Computed values

Formula & Space group & Case & Functional & Remark & Result \\
\hline
bare Ru(0001) slab & - & HfCl4 adsorbed on a full inhibitor layer of thiophene (bound by thiophene → C4H4S*; 2.5 per nm²), less one molecule per cell,, 1.57 nm² periodic slab model & optB88-vdW//r²SCAN+rVV10 & not checked against measurements & molecular ΔE$_{ads}$ (negative for binding) -1.41 eV \\
a-In–Ga–Zn–O with cation ratio In:Ga:Zn = 2:1:1 & - & In atom (bonded to 6 O at 2.15 to 2.27 Å), undefected host, quenched structure no. 1 & r2SCAN & such values missed their lab check, which had only other elements; a learned potential made the glass & ¹¹⁵In quadrupolar coupling constant C_Q -139 MHz; EFG tensor asymmetry 0.61 \\
gaseous InI3 & - & name: indium triiodide & ωB97M-V//ωB97X-D3(BJ) & not checked against measurements & IP_vert 9.63 eV; adiabatic ionization energy 9.25 eV; adiabatic EA 2.45 eV \\
alpha-quartz SiO2 & P3221 & Ge on Si's site, charge -1, spin 1/2, about C1 symmetry, nucleus: Si with 4 O at 1.60 to 1.64 Å, 2.97 Å from the atom with the most spin & r²SCAN on HSE06 geometries & a lower, rearranged state exists; the isotropic part lacks core polarization & isotropic ²⁹Si hyperfine parameter A$_{iso}$ 10.3 MHz; ²⁹Si anisotropic HFCC A$_{aniso}$ (A∥ = A$_{iso}$ + 2A_aniso) -0.55 MHz \\
Si$_{3}$N$_{4}$(10$\bar{1}$0) (β phase, clean starting surface, 0.8 replacements nm⁻², each 2 N by 3 O) & - & in-plane supercell area: 1.32 nm2 & RPBE//r²SCAN+rVV10 & a rebuilt layer, which a real surface needn't reach & surface-modification-induced change in vacuum level relative to the electrostatic potential at the slab center -0.41 eV \\
Si3Ge (P-4m2) with Al on 1.56% of the Ge sites (1.9×10²⁰ cm⁻³) & - & ordered alloy, periodic array of neutral dopants, at the undoped r2SCAN lattice, no spin-orbit coupling & LAK on r²SCAN geometries & the same calculation in HSE06 missed its lab check & calculated doping-induced band gap change between the host-like band edges -0.028 eV \\
aqueous cleavage of the Si-Si bond of SiH2(OH)-SiH2PH2 (a cluster model of phosphorus-doped silicon) by HF2⁻ & - & 3 additional explicit water molecules, 1 M etchant, associative mechanism & ωB97M-V/SMD//B3LYP-D4 & this method missed its lab check & electronic energy of the pre-reaction complex with respect to the separated reactants -35.9 kJ/mol; ΔE$_{el}$(separated reactants → TS1, Si–F formation + 2 H transfers) -3.6 kJ/mol; electronic energy of the first intermediate (adduct) relative to the separated reactants -26.7 kJ/mol; electronic energy of the second transition state relative to the separated reactants (Si-Si breaks and H transfer) 5.1 kJ/mol; electronic energy of the second intermediate (bond cleaved, new group on the central atom) relative to the separated reactants -7.8 kJ/mol; ΔE$_{elec}$ of the third TS (3 H transfers) relative to the isolated reactants -1.5 kJ/mol \\
aqueous-phase [PtCl₂(OH)₂(H₂O)₂] & - & octahedral, singlet & ωB97M-V/SMD//B3LYP-D4 with no outer waters & - & IAO net charge q(Pt) 1.53 e; mean IAO partial charge on the Cl ligands -0.51 e; average IAO charge per hydroxide ligand -0.46 e; mean net charge per inner-sphere water molecule in the intrinsic atomic orbital basis 0.20 e; maximum hydrogen IAO charge 0.448 e \\